{"formula": "RuCl2/Ru(0001)", "xc": "optB88-vdW//rev-vdW-DF2", "remark": "the same calculation in rev-vdW-DF2 missed its lab check", "E_f [reference phases: Ru(s), HCl(g), H2(g)] [eV]": -1.84}